Calculated properties

[ωB97M-V without VV10//ωB97X-D3(BJ)] gaseous CH2FCl, name: chlorofluoromethane: μ = 1.80 D, average static electronic dipole polarizability = 4.56 Å^3
[PBE0-D3(BJ)] gaseous Zr(MeCp)Br3: electric dipole moment = 4.47 D, highest occupied molecular orbital eigenvalue, ε_HOMO = -7.56 eV, calculated HOMO-LUMO separation = 5.38 eV, zero point energy = 302.4 kJ mol⁻¹, S°_298 = 487 J/(mol K), harmonic wavenumber of the strongest infrared band = 839 cm⁻¹
[ωB97M-V without VV10//ωB97X-D3(BJ)] gaseous AsH(NMe2), name: (dimethylamido)hydridoarsenic: μ = 1.51 D
[PBE0-D3(BJ)] gaseous Ni(CO)3(CNMe), CNMe: methyl isocyanide: electric dipole moment = 5.53 D, highest occupied molecular orbital eigenvalue, ε_HOMO = -6.82 eV, calculated HOMO-LUMO separation = 6.30 eV, zero point energy = 188.3 kJ mol⁻¹, S°_298 = 467 J/(mol K), harmonic wavenumber of the strongest infrared band = 2117 cm⁻¹
[scalar-relativistic r²SCAN] isolated Xe⁰–Ta⁰ atom pair, lowest state found, positive when the dipole vector (− to +) points toward Ta: μ at 2.6 Å separation = -1.72 D, μ at 2.8 Å separation = -1.73 D, μ at 3 Å separation = -2.48 D, μ at 3.25 Å separation = -1.95 D, μ at 3.5 Å separation = -1.42 D
[ωB97X-D3(BJ)] gaseous CoH(acac), acac: acetylacetonate: dipole moment μ = 4.15 D
[ωB97M-V without VV10//ωB97X-D3(BJ)] gaseous Cu(acac)(SMe2), name: (acetylacetonato)(dimethyl sulfide)copper: μ = 3.41 D
[ωB97X-D3(BJ)] gaseous Rh(SiH3)Cl2: dipole moment μ = 0.92 D
[ωB97M-V without VV10//ωB97X-D3(BJ)] gaseous GaH2(NH2), name: amidodihydridogallium: μ = 0.76 D
[scalar-relativistic r²SCAN] isolated O⁰–Au⁰ atom pair, lowest state found, positive when the dipole vector (− to +) points toward Au: μ at 0.2 Å separation = 0.01 D, μ at 0.25 Å separation = 1.05 D, μ at 0.3 Å separation = 1.31 D, μ at 0.35 Å separation = 1.13 D, μ at 0.4 Å separation = 0.72 D, μ at 0.45 Å separation = 0.26 D
[scalar-relativistic r²SCAN] isolated Nb⁰–Sb⁰ atom pair, lowest state found, positive when the dipole vector (− to +) points toward Sb: μ at 0.35 Å separation = -4.03 D, μ at 0.4 Å separation = -1.37 D, μ at 0.45 Å separation = -2.45 D, μ at 0.5 Å separation = -3.66 D, μ at 0.6 Å separation = -4.94 D, μ at 0.7 Å separation = -4.47 D
[PBE0-D3(BJ)] gaseous AlH2(MeCp): dipole moment μ = 1.87 D, orbital energy of the HOMO, ε_HOMO = -6.37 eV, calculated HOMO/LUMO gap, ΔE(H-L) = 6.16 eV, zero-point vibration energy = 328.1 kJ mol⁻¹, absolute entropy at 298 K and standard pressure = 357 J/(mol K)
[ωB97X-D3(BJ)] gaseous Ni(NH2NH)(tmeda)Cl, tmeda: tetramethylethylenediamine (remark: a ground state's spin is unsure): dipole moment μ = 5.53 D
[rev-vdW-DF2] gaseous W(iPr-guan)(C3H7N)Cl3 (C3H7N has SMILES CC(C)[N-2]), from the crystal with space group P-1, 2 formula units per primitive cell, an ordered model of a disordered crystal: dipole moment μ = 6.82 D, average W-Cl bond distance = 2.365 Å, average W-N bond distance = 2.019 Å
[PBE0-D3(BJ)] gaseous NbFCl4: electric dipole moment = 0.16 D, highest occupied molecular orbital eigenvalue, ε_HOMO = -9.34 eV, calculated HOMO-LUMO separation = 5.35 eV, zero point energy = 19.9 kJ mol⁻¹, S°_298 = 391 J/(mol K), harmonic wavenumber of the strongest infrared band = 442 cm⁻¹
[ωB97M-V without VV10//ωB97X-D3(BJ)] gaseous ReH2, name: rhenium dihydride (remark: a ground state's spin is unsure): μ = 0.87 D
[PBE0-D3(BJ)] gaseous NH2I: electric dipole moment = 1.54 D, highest occupied molecular orbital eigenvalue, ε_HOMO = -6.97 eV, calculated HOMO-LUMO separation = 5.06 eV, zero point energy = 67.1 kJ mol⁻¹, S°_298 = 259 J/(mol K), harmonic wavenumber of the strongest infrared band = 944 cm⁻¹
[PBE0-D3(BJ)] gaseous AsBr3: electric dipole moment = 1.19 D, highest occupied molecular orbital eigenvalue, ε_HOMO = -8.14 eV, calculated HOMO-LUMO separation = 5.68 eV, zero point energy = 7.1 kJ mol⁻¹, S°_298 = 359 J/(mol K), harmonic wavenumber of the strongest infrared band = 288 cm⁻¹
[ωB97M-V without VV10//ωB97X-D3(BJ)] gaseous AsS, name: arsenic monosulfide: μ = 1.42 D
[ωB97M-V without VV10//ωB97X-D3(BJ)] gaseous AlMe(SH), name: methyl(sulfanyl)aluminium: μ = 1.43 D
[ωB97M-V without VV10//ωB97X-D3(BJ)] gaseous GeCl4(NH3), name: amminetetrachlorogermanium: μ = 5.58 D
[PBE0-D3(BJ)] gaseous Ru(C4H6)(CO)3, C4H6: butadiene: electric dipole moment = 2.21 D, highest occupied molecular orbital eigenvalue, ε_HOMO = -6.74 eV, calculated HOMO-LUMO separation = 5.92 eV, zero point energy = 300.1 kJ mol⁻¹, S°_298 = 438 J/(mol K), harmonic wavenumber of the strongest infrared band = 2103 cm⁻¹
[PBE0-D3(BJ)] gaseous B(NH2)3: electric dipole moment = 0.01 D, highest occupied molecular orbital eigenvalue, ε_HOMO = -6.64 eV, calculated HOMO-LUMO separation = 6.36 eV, zero point energy = 217.2 kJ mol⁻¹, S°_298 = 318 J/(mol K), harmonic wavenumber of the strongest infrared band = 237 cm⁻¹
[rev-vdW-DF2] gaseous Zr2(C6H18N4Si)2(NMe2)4 (C6H18N4Si has SMILES CN(C)[Si]([N-2])(N(C)C)N(C)C), from the crystal with space group C2/c, 2 formula units per primitive cell: dipole moment μ = 0.00 D, smallest harmonic vibrational wavenumber ν̃_min = 13 cm⁻¹, average Zr-N bond distance = 2.192 Å, mean bridged Zr-Zr distance = 3.197 Å
[ωB97M-V without VV10//ωB97X-D3(BJ)] gaseous AlMe3(NH3), name: amminetrimethylaluminium: μ = 4.84 D
[scalar-relativistic r²SCAN] an isolated pair of neutral Sb and I atoms, lowest electronic state found, positive if the I end is positive: μ at 1.4 Å separation = 1.96 D, μ at 1.5 Å separation = 2.01 D, μ at 1.6 Å separation = 2.00 D, μ at 1.8 Å separation = 1.81 D, μ at 2 Å separation = 1.37 D, μ at 2.2 Å separation = 0.72 D
[ωB97M-V without VV10//ωB97X-D3(BJ)] gaseous TeI2, name: tellurium diiodide: μ = 0.80 D
[PBE0-D3(BJ)] gaseous Ru(dmap)3, dmap: 1-dimethylamino-2-propoxo: electric dipole moment = 3.10 D, highest occupied molecular orbital eigenvalue, ε_HOMO = -4.47 eV, calculated HOMO-LUMO separation = 3.74 eV, zero point energy = 1371.7 kJ mol⁻¹, S°_298 = 698 J/(mol K), harmonic wavenumber of the strongest infrared band = 3016 cm⁻¹
[scalar-relativistic r²SCAN] isolated La⁰–Ir⁰ atom pair, lowest state found, positive when the dipole vector (− to +) points toward Ir: μ at 0.4 Å separation = -4.02 D, μ at 0.45 Å separation = -3.60 D, μ at 0.5 Å separation = -1.68 D, μ at 0.6 Å separation = -4.14 D, μ at 0.7 Å separation = -3.43 D, μ at 0.8 Å separation = -0.14 D
[ωB97X-D3(BJ)] gaseous W(CH3)Cl5: dipole moment μ = 1.90 D
[scalar-relativistic r²SCAN] isolated Li⁰–Zr⁰ atom pair, lowest state found, positive when the dipole vector (− to +) points toward Zr: μ at 0.1 Å separation = 0.48 D, μ at 0.125 Å separation = 0.47 D, μ at 0.15 Å separation = 0.48 D, μ at 0.2 Å separation = 0.54 D, μ at 0.25 Å separation = 0.62 D, μ at 0.3 Å separation = 0.69 D
[ωB97X-D3(BJ)] gaseous IrO(EtCp): dipole moment μ = 5.54 D